Calculated properties

RPBE run on SmCu₆In₆ (Immm) (remark: +0.85 eV on another face) finished: E_ads(COOH) − E_ads(HCOO) (RPBE) = 1.694 eV